DFT results

r²SCAN run on SrBAsO5 [P3_1, no. 144] finished: r2SCAN-calculated ε_inf = 2.91
r²SCAN run on Cr2HfO8 [P-3m1, no. 164] finished: r2SCAN-calculated ε_inf = 4.37
r²SCAN run on Mg2Sn3O8 [R-3m, no. 166] finished: r2SCAN-calculated ε_inf = 3.58
r²SCAN run on Li3B3Te2O12 [Ia-3d, no. 230] finished: r2SCAN-calculated ε_inf = 3.54
r²SCAN run on MgS2O7 [P1] finished: r2SCAN-calculated ε_inf = 2.35
r²SCAN run on LiScS2 [Pmmn, no. 59] finished: r2SCAN-calculated ε_inf = 6.37
r²SCAN run on matlockite-type BiOCl finished: r2SCAN-calculated ε_inf = 5.42
r²SCAN run on NaYP2S6 [C2, no. 5] finished: r2SCAN-calculated ε_inf = 4.63
r²SCAN run on Sr8Al12SbO24I [P-43m, no. 215] finished: r2SCAN-calculated ε_inf = 3.11
r²SCAN run on BeSiB2P4 [I-4, no. 82] finished: r2SCAN-calculated ε_inf = 9.27
r²SCAN run on In2B3N3Se3 [P2, no. 3] finished: r2SCAN-calculated ε_inf = 3.39
r²SCAN run on Sr3CuAsTe2 [P6_3/mmc, no. 194] finished: r2SCAN-calculated ε_inf = 7.90
r²SCAN run on Ca2ThBrF5 [R-3m, no. 166] finished: r2SCAN-calculated ε_inf = 5.45
r²SCAN run on Lu2Sn2O7 [Fd-3m, no. 227] finished: r2SCAN-calculated ε_inf = 4.04
r²SCAN run on gamma-Ca3(PO4)2 finished: r2SCAN-calculated ε_inf = 3.03
r²SCAN run on NaGaO2 [Pnma, no. 62] finished: r2SCAN-calculated ε_inf = 3.37
r²SCAN run on La3InO6 [R-3, no. 148] finished: r2SCAN-calculated ε_inf = 4.05
r²SCAN run on MgGeS2 [R-3m, no. 166] finished: r2SCAN-calculated ε_inf = 9.41
r²SCAN run on GaO [P-6m2, no. 187] finished: r2SCAN-calculated ε_inf = 4.86
r²SCAN run on CuGe2N3 [Cmc2_1, no. 36] finished: r2SCAN-calculated ε_inf = 5.68
r²SCAN run on Cs2BaSrH6 [P21/c] finished: r2SCAN-calculated ε_inf = 3.02
r²SCAN run on Zn4Ti3Ge3O16 [P-1] finished: r2SCAN-calculated ε_inf = 4.38
r²SCAN run on BaWS4 [I4_1/a, no. 88] finished: r2SCAN-calculated ε_inf = 5.13
r²SCAN run on Ba8Bi3AsSe2 [P1, no. 1] finished: r2SCAN-calculated ε_inf = 8.61
r²SCAN run on Cs4PdTe2Br2 [Cmmm, no. 65] finished: r2SCAN-calculated ε_inf = 5.03
r²SCAN run on Al2Si2O7 [C2/c, no. 15] finished: r2SCAN-calculated ε_inf = 2.71
r²SCAN run on Hg2Zn2Se3S [Pc, no. 7] finished: r2SCAN-calculated ε_inf = 8.02
r²SCAN run on RbScF4 [Pmmn] finished: r2SCAN-calculated ε_inf = 2.17
r²SCAN run on LiIn2Al2As3Se2 [I-4m2] finished: r2SCAN-calculated ε_inf = 7.45
r²SCAN run on Zn2AlSbSe2 [Imm2, no. 44] finished: r2SCAN-calculated ε_inf = 7.70
r²SCAN run on AgBiS2 [R-3m, no. 166] finished: r2SCAN-calculated ε_inf = 15.02
r²SCAN run on BaY2O4 [Pnma, no. 62] finished: r2SCAN-calculated ε_inf = 4.01